First-principles data

Calculations on LiCuPbN2 (space group P-4m2) with PET-OMat-S (machine-learned potential) yield an E_form of 0.5 eV atom⁻¹.